Simulation summary

the aqueous cleavage of the Si-H bond of Si-H on the dimer of a nine-atom cage cut from Si(100) and capped with H (a cluster model of silicon) by HF2⁻ with NH4⁺, 3 further explicit waters, etchant at 1 mol/L, its parts already together, associative path
functional: r2SCAN-D4/SMD//B3LYP-D4
remark: this method missed its lab check; the vibrations don't confirm a saddle
relative Gibbs free energy of TS1 (Si-F bond forming and 2 H transfers, 25 °C, separated reactants set to zero): 87.3 kJ mol⁻¹

aqueous conversion of [TeO2(C2H4NO2)(OH)3]²⁻ (octahedral, singlet, ligand bound by 1 amine N) to [TeO3(C2H4NO2)(OH)]²⁻ (trigonal bipyramidal, singlet, ligand bound by 1 amine N), balanced by liquid water; ligand, in any protonation state: glycinate
functional: r2SCAN-D4/SMD//B3LYP-D4 with no outer waters
remark: not checked against measurements
standard-state Gibbs free energy change (25 °C): 7.8 kJ mol⁻¹

GaAs(100)-(2×2), ending in As dimers with one H each, Si atom (in C5H16NSi, which has no bond to the surface; bonded to 3 C and N) of reacted SiMe3(NMe2) (turned into C5H16NSi (with H from the slab, with no bond to the surface)), adsorbed at an areal density of 0.78/nm²
functional: HSE06 ΔSCF on r2SCAN+rVV10 geometries
remark: not checked against measurements; other products may be lower
Si 2p3/2 core-level shift (CLS) referenced to Si with one N and 3 C neighbors in the free SiMe3(NMe2) molecule: 1.26 eV

SiH2I/Si-terminated TaSi2(10-12) with an F precoverage of 15.7 nm⁻², slab area 1.53 × 10⁻¹⁴ cm² per cell
functional: rev-vdW-DF2
remark: the surface itself rearranges; the layer rearranges into a lower form than its reference; the layer has a lower arrangement that the search missed; the search may have missed a lower arrangement of the layer; may include a further rebuilding of the surface
Bader net charge Q_ads: 0.29 e
adsorption-induced work function change: -0.23 eV
largest harmonic frequency of the adsorbed species: 2224 cm^-1